Compound & Space group & System & Method & Remark & Result \\
\hline
LaMgNiSn$_{2}$(001) surface & P4/nmm, #129 & 2 Mg termination above Sn and, on the other side, Sn termination above La & r2SCAN meta-GGA & - & γ$_{avg}$ 1.13 J m-2; mean direction-averaged surface stress (tensile positive) 1.0 N/m \\
LiMg$_{2}$RuH$_{7}$(10-11) surface & P6$_{3}$/mmc, #194 & H (out of MgH$_{2}$) termination above MgH (out of MgH$_{2}$), Li (out of LiMgH$_{3}$) and 2 H, from the bulk band edges & r2SCAN meta-GGA & - & EA 1.83 eV \\
NH4BPO4F & P213 & (110) surface, ending in H over H, half a plane of N2O2, 3 H and NH2BPO2F & r2SCAN meta-GGA & - & displacement of surface hydrogen atoms away from the middle of the slab 0.12 Å \\
PdGeSeS$_{2}$ & C2/m, #12 & nitrogen dopant on a sulfur site, crystallographic site 4i, (x, y, z) = (0.13, 0, 0.96) & r²SCAN+rVV10 with HSE06 band edges & - & unpaired-electron count n$_{unp}$ at a net charge of 0 1; unpaired-electron count n$_{unp}$ at a net charge of -1 0.00 \\
Ti3W & Fm-3m & (111) surface, ending in Ti over Ti and W and, on the other side, ending in Ti over W & r2SCAN meta-GGA & - & γ$_{avg}$ 2.20 J m-2; mean direction-averaged surface stress (tensile positive) 1.7 N/m \\
cubic Sc$_{2}$O$_{3}$ & - & aluminum dopant on a scandium site neighboring a nitrogen dopant on an oxygen site & HSE06 hybrid DFT & Al_Sc–N_O(+5) can rearrange into a lower defect; the host may rearrange around Al_Sc–N_O(+5) & pairing energy (isolated defects minus complex) for Fermi level at the host's own trapped hole's level 0.64 eV \\
ZnSiAsP & Cc, #9 & lithium dopant on a zinc site, growth conditions most conducive to defect formation & r²SCAN with HSE06 band edges & - & formation energy at the VBM for charge state 0 1.20 eV; formation energy at the VBM for charge state -1 1.23 eV \\
Li$_{2}$SrGeS$_{4}$ & I-42m, #121 & fluorine dopant on a sulfur site & r²SCAN with HSE06 band edges & - & zero-phonon line (ZPL) for hole capture at q = -1 1.93 eV; Franck-Condon shift d$_{FC}$ for capture of a hole by a center of charge -1 0.89 eV; average phonon energy ⟨ħω⟩ for hole trapping at a defect of charge -1 32 meV; lower bound to the Huang-Rhys S factor for hole capture at a centre in charge state -1 27.4; classical barrier for nonradiative hole capture in charge state -1 0.31 eV; PL peak position for radiative hole capture by the -1 charge state 1.05 eV \\